Computed values

Crystal & Symmetry & Method & Remark & net magnetization [μB per atom] \\
\hline
NiMnSnO4 & Imma & r2SCAN+U & - & 0.43 \\
Hg2GaF5 & Immm & GGA-PBE & - & 0.00 \\
Ba2Ca2As2O & I4/mmm & r²SCAN & - & 0.00 \\
Cr3Fe5Ge3 & P3m1 & GGA-PBE & - & 0.11 \\
YPd2Si2 & P4/nmm & r²SCAN & - & 0.00 \\
LiSrScF6 & P21/c & r²SCAN & - & 0.00 \\
Ti2OsCu2 & I4/mmm & GGA-PBE & - & 0.00 \\
cadmium metaarsenate & P-31m & r²SCAN & - & 0.00 \\
ScAl2CrO6 & R3 & r2SCAN+U & - & 0.00 \\
NaFe3(SO4)2(OH)6 & R-3m & r²SCAN & the magnetic order is undecided & 0.19 \\
YMgGe & P-62m & r²SCAN & - & 0.31 \\
NiZr2S4 & Pm & r²SCAN & - & 0.00 \\
B3 magnesium monoxide & - & r2SCAN+U & - & 0.00 \\
Co3FeO4 & I222 & r2SCAN+U & - & 0.00 \\
YOs2Ga3 & Cmmm & r²SCAN & - & 0.00 \\
lanthanum(III) fluoride & Pm-3m & GGA-PBE & - & 0.00 \\
LuScPt2 & Fm-3m & r²SCAN & - & 0.00 \\
chromic sulfide & Fddd & r²SCAN & - & 0.00 \\
Li2La3O(BO3)3 & Cm & r²SCAN & - & 0.00 \\
V2BP & P63/mmc & r²SCAN & - & 0.00 \\
ScCu5 & F-43m & r²SCAN & - & 0.00 \\
Sc2CF2 & P-3m1 & r2SCAN+rVV10 & - & 0.00 \\
FrCsSe2 & P63/mmc & r²SCAN & - & 0.00 \\
lead metaborate & C222 & GGA-PBE & - & 0.00 \\
La2Ni2I & I4/mmm & r²SCAN & - & 0.00 \\
dithallium oxide & P42/nmc & r2SCAN+rVV10 & - & 0.00 \\
CaAlSi & C2/m & r²SCAN & - & 0.00 \\
Mn2GeO6 & P21 & r²SCAN & - & 0.00 \\
BaNi3O6 & Cmcm & r2SCAN+U & - & 0.00 \\
lithium iron dioxide & I-42d & r²SCAN & - & 0.00 \\
Cs5CuSe3 & Pmm2 & GGA-PBE & - & 0.00 \\
rhenium tetraboride & P63/mmc & GGA-PBE & - & 0.00 \\